DFT results

When Y$_2$Cu$_2$P$_3$ (#12) is calculated with r²SCAN, the ε″ (interband, 3 eV) is 12 and the ε″ (interband, 5 eV) is 9.3.